DFT results

hexagonal AlBNAs (space group #187) was studied in PBE+D3, where its electron band mass equals 0.24 m0.
A two-dimensional crystal of BiAgPCl was studied in HSEsol, where its calculated lowest direct band-gap energy E_dir equals 1.483 eV.
Within rev-vdW-DF2, trigonal ordered MoSe0.25Te1.75 (space group #156) is found to have a formation energy from the elements of -0.30 eV/atom.
A two-dimensional crystal of PtZrS2Se2 (biaxially strained in plane by -0.75%) was studied in GFN1-xTB (tight binding) (remark: doubtful: the cells may differ in a second way, such as a distortion that only some of them made, so their differences needn't come from the stated change), where its lowest q = 0 optical phonon frequency ν_opt (minus sign if imaginary) equals 50.79 cm-1.